DFT results

We ran DFT-r2SCAN on monoclinic Ti$_{5}$NbC$_{3}$N$_{3}$ in Cm, No. 8 (-1.6% uniaxial strain along [100]) and found that its cell parameter a is 9.966 Å, its lattice constant b is 3.061 Å, its lattice constant c is 8.641 Å, its D$_{calc}$ is 5.696 g/cm3, its average nearest-neighbour interatomic distance is 2.111 Å and its min. C–1NN distance is 2.064 Å.